Computed values

## amorphous phase of In-Ga-Zn-O with 1:1:2 cation stoichiometry, Ga atom (with a share of the trapped electrons; neighbours O at 1.87, 1.93 and 1.93 Å; nearest metal Zn at 2.58 Å; 1.62 Å from the defect) at an O vacancy (charge 0; the missing O was bonded to 1 Ga and 2 Zn; nearest metals Zn at 1.6 Å, Ga at 1.6 Å, Zn at 2.1 Å, Zn at 3.3 Å and Ga at 3.3 Å)
LAK on r2SCAN geometries results
remark: such values missed their lab check; a learned potential made the glass; includes a lasting rearrangement of the glass
gallium-71 quadrupolar coupling C_Q: -21.5 MHz
asymmetry parameter of the nuclear quadrupole interaction: 0.22

## alpha-quartz silica, Sn_Si–Hf_Si center, charge +1, spin 1/2, about C1 symmetry, nucleus: O with 1 Si at 1.62 Å and 1 Hf at 1.92 Å, 2.56 Å from the atom with the most spin
DD-PBE0 on HSE06 geometries results
isotropic ¹⁷O hyperfine constant A_iso: -14.4 MHz
¹⁷O anisotropic hfi parameter (A∥ − a)/2: -5.48 MHz
¹⁷O quadrupole coupling constant: -2.98 MHz
Voronoi spin population of the atom: 0.028 electrons

## a free-standing (010) film of 6 cation layers cut from polar orthorhombic (Pca21) HfO2, polar axis c, with 3 H2O taken up on each face per 26 Å² cell
r2SCAN on r2SCAN+rVV10 geometries results
remark: the same calculation in r2SCAN+rVV10 missed its lab check; the bare film is only metastable
mean H₂O uptake energy per molecule, relative to the adsorbate-free film (negative if downhill): -1.427 eV

## hydroxylated monoclinic ZrO2(-111), with 4.5 bridging OH per nm², band of the Zr-O stretch of O bonded to Mo and Zr (mixed with the antisymmetric Zr-O stretch of O bonded to Mo and three Zr; Mo-O stretch of O bonded to Mo and three Zr; one mode per cell) at the reacting site after the step O-H* + MoO2Cl2 → O-MoO2Cl* + HCl, 1.3 nm² cell
rev-vdW-DF2 results
remark: such values missed their lab check in r2SCAN+rVV10; the product may have lower forms; less sure, as it couples to atoms that were held
harmonic frequency: 480 cm-1

## clean Ru(0001), one impact of a neutral 25 eV Kr atom, 0° off-normal, 0 K slab, initial line of flight 0.77 Å from Ru in the top layer and 1.30 Å from Ru at z = 2.0 Å, depth z positive into the slab from the outermost host atom
r2SCAN molecular dynamics results
remark: one trajectory, not a mean
slab KE at t = 1.3 fs: 0.00 eV
slab KE at t = 9.8 fs: 0.00 eV
slab KE at t = 18.4 fs: 0.00 eV
slab KE at t = 27 fs: 0.01 eV
slab KE at t = 36.1 fs: 0.52 eV
slab KE at t = 40.6 fs: 3.05 eV

## cubic silicon (Fd3̄m, cubic), Ge_i at the interstitial-type Frank partial, Burgers vector 1/3⟨111⟩, line along ⟨110⟩, fault plane (111), core structure: 5/7 ring, with every atom fourfold, one defect per 15.4 Å of line
DFT-r2SCAN results
shortest interatomic distance to Ge at the core in charge state 0: 2.43 Å
net atomic charge of Ge at the dislocation core from Löwdin population analysis, charge state 0: -0.07 e
distance r from the core center, most stable site, charge state 0: 3.6 Å
Voronoi excess volume, before segregation, of its most favourable core site at charge 0: 4.1 %

## the reaction CH3OH* → CH3* + OH* on Rh(111) precovered with 1.9 (MeCp) per nm², 1.57 nm² cell
harmonic transition-state theory on optB88-vdW//rev-vdW-DF2 results
remark: the same calculation in rev-vdW-DF2 missed its lab check on clean surfaces' barriers
lg(k_fwd/s⁻¹) at 200 °C: -8.3
lg(k_fwd/s⁻¹) at 300 °C: -4.8
lg(k_fwd/s⁻¹) at 400 °C: -2.3
log10 of the reverse reaction rate per site in s⁻¹ at unit coverages and 300 °C: -6.2
log10 of the reactive sticking probability at 300 °C, assuming no blocking by the layer: -14.8

## MoSi2 (I4/mmm), cleavage through a sheet of V on Mo sites in the (001) plane, C11b structure, 2.44 V per nm² or 1 per 4 primitive cells of the plane, neutral cell, cut between atomic planes 1.33 Å apart, with Si outermost on both sides
r2SCAN+rVV10 on r2SCAN geometries results
remark: not checked against measurements
change in relaxed work of separation per V atom (bulk-to-surface segregation energy, negative if embrittling): -0.23 eV
change in relaxed work of separation ΔW_sep/W_sep,0 relative to the pure crystal: -1.6 %
relaxed work of separation W_sep (both surfaces combined): 5.39 J/m2